YNi3ZnAl (P2/m) was studied in r²SCAN+SOC, where its density of states N(E) averaged over approximately E_F ± 0.2 eV equals 0.649 states/eV per atom.

Within PET-OMat-S (machine-learned potential), YMg2Sr (Fm-3m) (remark: without LO-TO splitting) is found to have a highest Γ-point phonon frequency of 188 cm-1.

NiRh2 (Immm) was studied in r²SCAN+rVV10, where its density of states N(E) averaged over approximately E_F ± 0.2 eV equals 1.611 states/eV per atom and its avg. Fermi velocity v_F equals 2.782 10⁵ m/s.

CdAlGaSe3Te (P1) (+1.5% biaxial strain in the (100) plane) was studied in DFT (r2SCAN), where its longest Ga–X distance (X = first-shell neighbor) equals 2.619 Å and its out-of-plane strain normal to (100) equals -1.171 %.

Within optB88-vdW, CoY6O12 (R-3) (on the lattice of Sc6CoO12) is found to have a calculated band gap of 0.00 eV.

RbCsSbF5 (Amm2) (-0.8% biaxial strain in the (100) plane) was studied in DFT (r2SCAN), where its mean atomic volume equals 20.0 Å³ per atom.

ordered Ga0.5Al0.5As0.75P0.25 (R3m) was studied in DFT (r2SCAN), where its mean atomic volume equals 22.2 Å³ per atom.

Within PET-OMat-S (machine-learned potential), CdHg2S3 (Imm2) (remark: without LO-TO splitting) is found to have a highest Γ-point phonon frequency of 268 cm-1.

ordered CaPd2Si0.5Ge0.5P (Amm2) was studied in DFT (r2SCAN), where its mean atomic volume equals 17.3 Å³ per atom.

Be4RbAs3 (P4/mmm) was studied in MACE-MPA-0+D3(BJ) (machine-learned potential), where its elastic stiffness constant C44 equals 32.68 GPa, its VRH Poisson's ratio equals 0.230, its speed of sound (longitudinal, polycrystalline) equals 4.609 km/s, its transverse sound velocity v_t of the polycrystalline aggregate equals 2.730 km/s and its θ_D from elastic constants equals 349.3 K.

Within DFT-LDA, ordered In0.5Sc0.25Ga0.25N (R3m) (on the lattice of Y2ScGaN4) is found to have a calculated min. direct gap of 0.999 eV.

Within DFT (PBEsol), Mg2CsCl5 (C2) is found to have a θ_D from elastic constants of 119.4 K.

NiGa2S4 (C2/m) was studied in optB88-vdW+U, where its total magnetic moment per atom equals 0.00 μB per atom.

Within B3LYP+SOC, ZnSr2O2Br2 (C2/m) (+1% biaxial strain in the (100) plane, other dimensions held) is found to have a calculated min. direct gap of 5.384 eV.

Within DFT (PBEsol), Rb3TeF (Pm-3m) (+1% biaxial strain in the (001) plane) is found to have a strain energy of 0.706 meV per atom and an average in-plane stress (σ_xx + σ_yy)/2 (tensile > 0) of 0.440 GPa.

Within hybrid DFT (HSE06), AlCdAgSe3 (Cm) is found to have a calculated band gap of 1.33 eV.